Computed values

Formula  Symmetry  System  Theory  Remark  Formation energy [eV]
Rb2PdPtO4  Pm  neutral Pt vacancy, 32-atom cell, from the pure elements  r²SCAN-L  doubtful: it includes the strain energy of another functional's geometry  3.46
rhombohedral MgCo2BiO6  R3, no. 146  neutral Bi-site vacancy (V_Bi), vs. pure elements, 40 atoms/cell  r²SCAN  -  4.47